LDA predicts that Ca2MgNSb (P4/mmm) has a bulk elastic modulus of 74 GPa. r2SCAN-L predicts that C3Si2Zr (Imm2) ((100) biaxial strain, ε = -1.2%) has an atomic volume of 12 A^3/atom. LDA predicts that AgAuLu2S6Sr2 (Amm2) (remark: doubtful: it includes the strain energy of another functional's geometry) has an enthalpy of mixing ΔH_mix from the Cmcm end members SrLuAuS3 and SrLuAgS3 of -0.228 meV atom⁻¹. SOGGA predicts that rubidium platinum selenide (Rb2PtSe2) (Immm) ((100) plane strained biaxially by +3.6%, remaining dimensions unchanged) (remark: without LO-TO splitting) has a maximum zone-center phonon frequency (no LO-TO splitting) of 218 cm-1. SevenNet-0 (machine-learned potential) predicts that the Sc-Co-Au compound Sc3CoAu2 (P4/mmm) has a bulk elastic modulus of 105 GPa. PBEsol predicts that NbNi2Si2 (I4/mmm) has a density of states within about 0.2 eV of the Fermi energy of 0.600 states/eV per atom, a Hill shear modulus of 87.18 GPa, a modulus of elasticity (Hill average) of 229.6 GPa, a C11 of 284.4 GPa, a C12 of 165.1 GPa and a C13 of 163.8 GPa. rVV10 gives InGaO3 (Cmc21) (-1.5% uniaxial strain along [100]) a total energy per atom referenced to zero strain of 1.649 meV atom⁻¹ and a uniaxial stress (tension positive) of -2.750 GPa. PBEsol predicts that CdZnSeTe (Pmm2) has a lowest zone-center optical phonon frequency (negative if imaginary) of 44.74 cm-1, an average κL at 300 K of 5.754 W/m-K and an average lattice thermal conductivity of the isotopically pure crystal at 300 K of 5.872 W/m-K. HSE06+D3(BJ) predicts that C5H3ClN2O2 (P1) (under 6 GPa pressure) has a calculated energy band gap of 3.3 eV. HISS gives Al5N2P3 (R3m) (uniaxial strain ε = -1.6% along [11-20]) an atomic volume of 16 A^3/atom. PBEsol gives KLiNaS4V (I-4) (remark: without LO-TO splitting) a maximum zone-center phonon frequency (no LO-TO splitting) of 468 cm-1. MACE-MPA-0 (machine-learned potential) predicts that dysprosium ruthenium silicide (DyRuSi3) (I4mm) (remark: without LO-TO splitting) has a maximum zone-center phonon frequency (no LO-TO splitting) of 390 cm-1. HSE06 gives zinc hafnium nitride (ZnHfN2) (I-42d) a calculated energy band gap of 3.3 eV. OFR2 gives the Ti-Pd-Ni-Ga compound TiPdNiGa (F-43m) (lattice parameters set to TiPdNiAl values) a density of states within about 0.2 eV of the Fermi energy of 0.815 states/eV per atom, an average electron speed at the Fermi level of 2.939 10⁵ m/s and a maximum site-projected spin moment of 0.000 μ_B. HSE06+D3 gives F2Xe (I4/mmm) (under 6 GPa pressure) a lowest zone-center optical phonon frequency (negative if imaginary) of 178.0 cm-1. r2SCAN gives CdLuNO (Pmma) (remark: doubtful: two programs disagree under PBEsol) an average ε∞ of 5.590 and an isotropically averaged refractive index n(λ → ∞) of 2.364.